Calculated properties

Compound  Case  Functional  Remark  Result
amorphous SiO2 with 4.1 OH/nm²  reaction [C4H9O3P]H* + HfCp(NMe2)3 → [C4H9O3P]Hf(C5H5)(NMe2)2* + HNMe2 (HfCp(NMe2)3 = (cyclopentadienyl)tris(dimethylamido)hafnium) at a full inhibitor layer of butylphosphonic acid (bound by BuPO3H2 + OH* → PC4H10O3* + H2O; 3.4 per nm²), 1.45 nm² cell, gas at 10 Pa  transition-state theory on HSE06-D3(BJ)//r2SCAN+rVV10  not checked against measurements; from a constrained structure, not a true saddle; one patch of a glass that a learned potential made; the slab has a lower form; the top may be a constrained point on the way into the layer; with estimated vibrations  Arrhenius activation energy referenced to the adsorbed state at 250 °C 0.56 eV; common logarithm of the forward reaction rate coefficient (per second, from the adsorbed state) at 250 °C 4.8; log10 kr (reverse reaction, kr in s⁻¹) at 250 °C -2.3; log10 of the fraction of impinging molecules that react at 250 °C -8.1
Ru(0001) (clean surface)  reaction [C5H6O2]H* + Hf(OtBu)4 → [C5H6O2]Hf(OtBu)3* + tBuOH (Hf(OtBu)4 = tetrakis(tert-butoxo)hafnium) at a full inhibitor layer of acetylacetone (enol) (bound by Hacac → C5H7O2* + ½ H2; 2.5 per nm²), less one molecule per cell,, 1.57 nm² cell, gas at 10 Pa  transition-state theory on r2SCAN+rVV10  not checked against measurements; an unconfirmed saddle; with estimated vibrations  Arrhenius activation energy referenced to the adsorbed state at 250 °C 0.63 eV; log10 of the attempt frequency for reaction from the adsorbed state in s⁻¹ at 250 °C 11.8; common logarithm of the forward reaction rate coefficient (per second, from the adsorbed state) at 250 °C 5.7; log10 kr (reverse reaction, kr in s⁻¹) at 250 °C 10.9; log10 of the fraction of impinging molecules that react at 250 °C -3.8